{"formula": "a-SiO2 slab with 4.1 surface OH per nm²", "case": "(2,4-dimethylpentadienyl)(ethylcyclopentadienyl)ruthenium adsorbed on a full inhibitor layer of butylphosphonic acid (bound by BuPO3H2 + OH* → PC4H10O3* + H2O; 3.4 per nm²), cell footprint 1.45 nm²", "xc": "transition-state theory on r2SCAN+rVV10", "remark": "not checked against measurements; one patch of a glass that a learned potential made; the slab has a lower form; with estimated vibrations", "Arrhenius Ea for molecular desorption at 250 °C [eV]": 0.66, "log₁₀ of the Arrhenius prefactor for desorption of the intact molecule, in s⁻¹, at 250 °C": 18.9, "log10 of the first-order rate constant for molecular desorption in s⁻¹ at 150 °C": 11.0, "log10 of the first-order rate constant for molecular desorption in s⁻¹ at 250 °C": 12.5}
{"formula": "clean TiN(100)", "case": "MoO2Cl2 adsorbed on a full inhibitor layer of benzenethiol (bound by PhSH → C6H5S* + ½ H2; 2.8 per nm²), less one molecule per cell,, cell footprint 1.78 nm²", "xc": "transition-state theory on optB88-vdW//r2SCAN+rVV10", "remark": "not checked against measurements; its electronic state is in doubt; with estimated vibrations", "Arrhenius Ea for molecular desorption at 400 °C [eV]": 3.65, "log10 of the first-order rate constant for molecular desorption in s⁻¹ at 250 °C": -16.0, "log10 of the first-order rate constant for molecular desorption in s⁻¹ at 400 °C": -8.2, "log10 of the first-order rate constant for molecular desorption in s⁻¹ at 550 °C": -3.2}
{"formula": "Cu2O(100) with 5.6 bridging OH per nm² (a model of copper's native oxide)", "case": "tricarbonyl(trimethylenemethane)ruthenium adsorbed, 1.43 nm² cell", "xc": "transition-state theory on optB88-vdW//r2SCAN+rVV10", "remark": "not checked against measurements", "Arrhenius Ea for molecular desorption at 250 °C [eV]": 0.63, "log10 of the first-order rate constant for molecular desorption in s⁻¹ at 150 °C": 9.4, "log10 of the first-order rate constant for molecular desorption in s⁻¹ at 250 °C": 10.8, "log10 of the first-order rate constant for molecular desorption in s⁻¹ at 350 °C": 11.8, "log10 of the first-order rate constant for molecular desorption in s⁻¹ at 450 °C": 12.5}
{"formula": "clean Cu(111)", "case": "trimethylaluminium adsorbed on a full inhibitor layer of butanethiol (bound by BuSH → C4H9S* + ½ H2; 6.1 per nm²), less one molecule per cell,, cell footprint 1.48 nm²", "xc": "transition-state theory on optB88-vdW//r2SCAN+rVV10", "remark": "not checked against measurements; with estimated vibrations", "Arrhenius Ea for molecular desorption at 250 °C [eV]": 0.55, "log10 of the first-order rate constant for molecular desorption in s⁻¹ at 150 °C": 10.8, "log10 of the first-order rate constant for molecular desorption in s⁻¹ at 250 °C": 12.1, "log10 of the first-order rate constant for molecular desorption in s⁻¹ at 350 °C": 12.9}